Ge in Fd$\bar{3}$m, ordered alloy with silicon at a site fraction x = 1/2 on the germanium sublattice, neutral GeSi supercell, space group F$\bar{4}$3m, (111)[11$\bar{2}$] shear, all other stress components relaxed by r²SCAN → distance between the Ge-Si neighbours that the load stretches most (at 17.5% shear strain) 2.441 Å, distance between the Ge-Si neighbours that the load stretches most (at 21% shear strain) 2.447 Å, distance between the Ge-Si neighbours that the load stretches most (at 24.5% shear strain) 2.452 Å, distance between the Ge-Si neighbours that the load stretches most (at 28% shear strain) 2.457 Å, distance between the Ge-Si neighbours that the load stretches most (at 31.5% shear strain) 2.464 Å, distance between the Ge-Si neighbours that the load stretches most (at 35% shear strain) 2.471 Å